{"formula": "K2InGaSb2", "sg": "Cm", "xc": "LDA", "average volume per atom [Å³ per atom]": 31.9}